We ran GGA-PBEsol on a (010)-oriented surface of AsLiRb₂ [Cmcm] (8.2 Å thick film) and found that its ionization potential is 1.53 eV.
When the point defect V_{As}⁰ (site 2 of 3) in As₃Ga₇InSb₅ [Pm] (32-site supercell) is calculated with r²SCAN, the computed gap between filled and empty levels is 0.000 eV.
We ran HSE on the (11-20) surface of Hf2S [P63/mmc] (8.4 Å film) (remark: doubtful: it includes the strain energy of another functional's geometry) and found that its surface energy is 1.98 J/m2.
When a neutral Mn-on-Ti antisite in Ti4MnSe8 [I-4m2] (26-atom cell) is calculated with GGA-PBEsol, the mean outward shift of the defect site's first shell of neighbours is -0.103 Å and the largest shift of a host atom is 0.248 Å.
When AgAu₂PdSn₁₆ [P2] is calculated with r²SCAN, the formation energy is 0.01 eV/atom.
We ran EAM (force field) on a (100)-oriented surface of FeMoNiPt [I4̄m2] (7.2 Å thick film) and found that its surface energy is 2.23 J/m2.
We ran r²SCAN on the point defect Cd_{Pd} (next to 7 Au, 3 Cu and 2 Pd) in Au₂CuPd₂ [C2/m] (Cd doping level: 8.33%) (remark: doubtful: the average over energy may be far from the value at the Fermi level itself, and can even change the other way) and found that its density of states within about 0.4 eV of the Fermi level is 0.396 states/eV per atom.
We ran r²SCAN on B₂Nb₄SSn [P6̄m2] and found that its density of states within about 0.2 eV of the Fermi level is 0.376 states/eV per atom.
When a neutral In vacancy in In2SnMoO8 [Cmmm] (24-atom cell) is calculated with TASK, the net spin moment of the cell is 3 μB and the largest spin moment on one atom is 0.706 μB.
When the point defect Coᵢ⁰ in Al₂CoCuNi [P3m1] (30-site supercell) is calculated with r²SCAN, the density of states within about 0.4 eV of the Fermi level is 0.580 states/eV per atom.
When the point defect Ni_{Al}⁰ (next to 10 Al and 2 Ni) in nickel trialuminide [Pmmm] (32-site supercell) is calculated with DFT-LDA, the density of states within about 0.4 eV of the Fermi level is 0.393 states/eV per atom.
We ran GGA-PBEsol on a (112̄0)-oriented surface of O₆PdPtSr [P312] (10.4 Å thick film) and found that its density of states within about 0.2 eV of the Fermi level is 0.944 states/eV per atom.
When Ag substituting for Cu (next to 6 Cu and 6 Ni) in Ru2Ni3Cu2 [R3m] (25% Ag) is calculated with GGA-PBEsol, the density of states within about 0.4 eV of the Fermi level is 1.237 states/eV per atom, the spin polarisation near the Fermi level is -19.89 % and the largest spin moment on one atom is 0.459 μB.
We ran PBEsol+SOC on a (0001)-oriented surface of Co₂NiPt₃ [P3̄m1] (6.4 Å thick film) (remark: doubtful) and found that its density of states within about 0.2 eV of the Fermi level is 1.289 states/eV per atom.
We ran rVV10 on GeS₄Se₆Sn₄ [P3m1] and found that its computed gap between filled and empty levels is 0.064 eV.
When Mn2PtNi9 [Cmmm] is calculated with SevenNet-l3i5 (machine-learned potential), the formation energy is -0.07 eV/atom.
When ordered AlP₀.₆Sb₀.₄ [Imm2] is calculated with r²SCAN (remark: doubtful), the electron effective mass is 0.34 m_e.
When In2Ga4P3As3 [P1] is calculated with MS2, the computed band gap is 0.58 eV.
We ran HSEsol on a (101̄0)-oriented surface of CuPt₂Si₂Sr [P3̄m1] (14.4 Å thick film) (remark: doubtful: it includes the strain energy of another functional's geometry) and found that its surface energy is 1.81 J/m2.
When the point defect V_{C}⁰ (site 7 of 8) in ordered Hf₀.₆₂₅Ti₀.₃₇₅C [P1] (48-site supercell) is calculated with HISS, the density of states within about 0.4 eV of the Fermi level is 0.110 states/eV per atom.
When CoFe₄Mn₂Ni₄Pd [Pmm2] is calculated with HSE, the magnetic moment is 2.02 μB/atom.
We ran GGA-PBEsol on the point defect Hᵢ⁰ in ordered Zr₂Ge₀.₅Si₀.₅ [P4/mcc] (24-atom simulation cell, with respect to the elemental phases) and found that its formation energy is -1.08 eV.
When the point defect V_{Tl}⁰ in Pr₃Tl [Pm3̄m] (32-site supercell) is calculated with HSE (remark: doubtful), the net spin moment of the cell is 63.45 μB.
When the point defect V_{Al}⁰ (site 2 of 3) in Al₅HfRh₆ [C2/m] (36-site supercell) is calculated with r²SCAN, the mean outward shift of the defect site's first shell of neighbours is -0.004 Å and the largest shift of a host atom is 0.106 Å.
We ran GGA-PBEsol on a (100)-oriented surface of LaMg₂Pd₂ [I4/mmm] (10.3 Å thick film) and found that its work function is 3.55 eV.
When La438 [I4/mmm] is calculated with vdW-DF, the density of states within about 0.4 eV of the Fermi level is 0.328 states/eV per atom.
We ran TM on a (110)-oriented surface of AsLi₂NaO₄ [Pmn2₁] (8.4 Å thick film) (remark: doubtful: it includes the strain energy of another functional's geometry) and found that its surface energy is 0.57 J/m2.
When CoPt4Cu3 [P1] is calculated with r²SCAN, the volume is 13.4 Å³/atom.
When Sc2SbSe [Pnma] is calculated with GGA-PBEsol, the density of states within about 0.4 eV of the Fermi level is 0.502 states/eV per atom, the shear modulus (Hill average) is 45.86 GPa, the Young's modulus (Hill average) is 115.0 GPa, the Poisson's ratio (Hill average) is 0.253, the longitudinal speed of sound in a polycrystal is 5.091 km/s and the transverse speed of sound in a polycrystal is 2.925 km/s.
When the (110) surface of CrMn2Ga [P4/mmm] (6.0 Å film) is calculated with GGA-PBEsol (remark: doubtful), the surface energy is 2.15 J/m2.
We ran PBEsol+DMFT on the (010) surface of Sc3Mn2PdGe3 [Amm2] (16.9 Å film) (remark: not the ground state) and found that its largest lasting moment of a d shell in the paramagnet is 3.414 μB and its largest instantaneous moment of a d shell is 3.585 μB.
We ran HSEsol on the point defect N_{Se} (site 4 of 7) in SSe₇Sn₃Ti [P3m1] (1-in-28 replacement) and found that its computed widest gap near the Fermi level is 0.545 eV, its computed gap between filled and empty levels is 0.545 eV, its net spin moment of the cell is 1 μB and its largest spin moment on one atom is 0.785 μB.